## WMoS3Te [P3m1], +2% biaxial strain in the (0001) plane
PBE+D3(BJ) results
out-of-plane strain ε⊥ for the (0001) orientation: -0.683 %

## LaPt5 [P6/mmm, no. 191], +1.5% biaxial strain in the (0001) plane
DFT (PBEsol) results
out-of-plane strain ε⊥ for the (0001) orientation: -0.997 %

## ordered NiS0.5Te0.5 [R3m, no. 160], -1.2% biaxial strain in the (0001) plane
PBE+D3(BJ) results
out-of-plane strain ε⊥ for the (0001) orientation: 1.643 %

## ordered PbSe0.5Te0.5 [R-3m, no. 166], +0.5% biaxial strain in the (0001) plane
DFT (PBE) results
out-of-plane strain ε⊥ for the (0001) orientation: -0.504 %